{"formula": "Ta", "sg": "Im-3m", "case": "randomly distributed F interstitials, c = 12.0/100 per lattice site", "xc": "DFT-PBEsol", "remark": "not fully relaxed", "density [g/cm3]": 16.2, "volumetric strain with respect to the ideal crystal with an equal number of sites (error bar of at least 0.5 percentage points) [%]": 6.8}